According to r2SCAN meta-GGA, orthorhombic AgK3O2Rb2Te in Pmm2, orthorhombic (+2% (100) biaxial strain) has a lattice constant a of 5.313 Å, a lattice constant b of 5.634 Å, a lattice constant c of 9.779 Å, a density of 3.152 g/cm³, a mean distance to the nearest neighbour of 2.617 Å and a shortest distance from K to its first shell of neighbours of 2.676 Å. At the HSE06+D3 level, TeSe2 in R-3m (+1.5% uniaxial strain along [1-100]) shows a volume of 28 Å³ per atom.